DFT results

Formula	Symmetry	System	Functional	Remark	Result
SnZnSe2	-	two-dimensional (2D) nanosheet, bilayer, parallel stacking, Se over Se	DFT (LDA)	doubtful	ionization potential 6.57 eV
AlInGaP2As	Pmm2	1 + 1 superlattice	DFT-PBE	-	hole mass (harmonic mean over directions) 0.191 m_e; shear modulus (Hill average) 39.09 GPa; Young's modulus (Hill average) 98.25 GPa; Poisson's ratio (Hill average) 0.257; Vickers hardness (empirical estimate) 5.902 GPa; longitudinal speed of sound in a polycrystal 5.395 km/s
CdBr2	-	two-dimensional (2D) nanosheet, bilayer, 0° twist, Br atop Cd	r2SCAN+D3(BJ)	-	binding energy of the two layers 0.185 J/m²
ordered In0.5Ga0.5Se	-	two-dimensional (2D) nanosheet, bilayer, 0° twist, Se atop In	DFT (LDA)	-	binding energy of the two layers 0.161 J/m²
Ni4GaGeAl2	P4/mmm	1 + 1 superlattice	DFT-r2SCAN	doubtful: it includes the strain energy of another functional's geometry	formation energy -0.43 eV/atom
Ce2TeI2	-	two-dimensional (2D) nanosheet, bilayer, 0° twist, I atop Te	PBE+D3(BJ)	-	density of states within about 0.2 eV of the Fermi level 2.595 states/eV per atom; spin polarisation near the Fermi level 80.91 %; largest spin moment on one atom 1.036 μB; binding energy of the two layers 0.268 J/m²
ordered In0.5Ga0.5As0.5P0.5	Pmm2	(1+1) SL	DFT-PBE	-	volume 25.0 Å³/atom
MoTe2	-	two-dimensional (2D) nanosheet, untwisted bilayer, Te facing a hollow of the other layer	DFT-PBEsol	-	computed band gap 1.00 eV